Computed values

With r2SCAN meta-GGA, we obtain for B2 LaMg (Pm-3m) a formation energy of -0.1 eV per atom. Measurements on it find a formation enthalpy of -4.3 kcal/mol (298 K). Calculations on AlCTa2 MAX phase (P63/mmc) with r2SCAN meta-GGA yield a volume of 14 Å³ per atom. Calculations on Cd4SeS3 (Pmn21) with r²SCAN+rVV10 yield a shear modulus of 15 GPa and a Young's modulus of 42.4 GPa. With r2SCAN meta-GGA, we obtain for AlCuSSe (I212121) a bulk modulus of 80 GPa. With r2SCAN meta-GGA, we obtain for MgMnTe2 (I-42d) a bulk modulus of 39 GPa. With HSE06 hybrid DFT, we obtain for As4HgMgSi2 (I-4) a calculated band gap of 1.6 eV. With HSE06 hybrid DFT, we obtain for AgBi5S8 (F-43m) a calculated least direct gap of 2.22 eV and a density of 5.98 g/cm³. Calculations on Hf3NTi (C2/m) with r2SCAN meta-GGA yield a density of 11.26 g/cm³, an energy above competing phases of 90 meV/atom, a cohesive energy of 6.49 eV/atom and a states at Fermi level of 0.96 per eV per atom.